Simulation summary

bcc Mo Σ5 (310)[001] symmetrical tilt grain boundary containing F, interstitial, 6.37 solute atoms per nm² / PBEsol + Landauer transport (remark: the same calculation in r2SCAN missed its lab check on pure metals' clean boundaries; the solute changed the boundary's structure) / Δγ$_{GB}$ (specific resistance change from the clean GB) 0.7 fΩ m² / specific resistance (resistance × area) 1.34 fΩ m² / R̄ 62.8 % / conductance per area from the Landauer formula 0.4701 ×10¹⁵ S/m²
O impurity at the hcp Ru (11$\bar{2}$3)[1$\bar{1}$00] symmetric tilt GB, interstitial, 1.21 solute atoms per nm² / r²SCAN + Landauer transport (remark: this method missed its lab check on pure metals' clean boundaries; may not be converged) / Δγ$_{GB}$ (specific resistance change from the clean GB) -0.032 fΩ m² / specific resistance (resistance × area) 0.617 fΩ m² / R̄ 51.8 % / conductance per area from the Landauer formula 0.8397 ×10¹⁵ S/m²